1. orthorhombic CaZnBr<sub>4</sub> (Cmcm): r2SCAN+rVV10 formation energy from the elements -1.62 eV per atom
2. tetragonal Ti<sub>5</sub>NbSn<sub>2</sub> (I4/mmm): r2SCAN formation energy from the elements -0.27 eV per atom
3. hexagonal TaNbCAs (P6<sub>3</sub>mc): r2SCAN formation energy from the elements -0.71 eV per atom
4. monoclinic NbVO<sub>5</sub> (P2<sub>1</sub>/c): r2SCAN formation energy from the elements -2.72 eV per atom
5. rhombohedral La<sub>2</sub>Cu<sub>5</sub>Zn<sub>12</sub> (R-3m): r2SCAN formation energy from the elements -0.26 eV per atom
6. Hf3ZnAl3 (C2/m): r2SCAN formation energy from the elements -0.39 eV per atom
7. CdZnSe2 (Pnma): r2SCAN+rVV10 formation energy from the elements -0.69 eV per atom
8. C6H12N6O8Pt (P21/c): r2SCAN+rVV10 formation energy from the elements -0.67 eV per atom